Within DFT (LDA), a (11-20)-oriented surface of SSe2Sr3 [No. 164] (6.5 Å film) is found to have an ionization energy of 3.48 eV.

Within DFT-PBEsol, the (001) surface of Ba2HfO4 [I4/mmm] (20.0 Å film) is found to have an ionization energy of 3.83 eV.

A (11-20)-oriented surface of Cd2Mg2S3Te [No. 160] (4.2 Å film) was studied in DFT-PBEsol, where its ionization energy equals 5.99 eV.

A (010)-oriented surface of Ag2GeHgSSe3 [No. 8] (12.4 Å film) was studied in MS-B86bl, where its ionization energy equals 5.75 eV.

The (100) surface of KO3I [P21/m] (8.3 Å film) was studied in SCAN, where its ionization energy equals 6.57 eV.

A (100)-oriented surface of Cl3I2In5 [No. 12] (12.7 Å film) was studied in DFT-r2SCAN, where its ionization energy equals 5.29 eV.

The (11-20) surface of La2PtSe [P63/mmc] (4.1 Å film) was studied in DFT-HSE06 (remark: doubtful: this k-mesh is coarse for a metal), where its ionization energy equals 3.39 eV.

Within rSCAN, a (11-20)-oriented surface of Mg2Pb3S3Se2 [No. 166] (8.0 Å film) is found to have an ionization energy of 5.34 eV.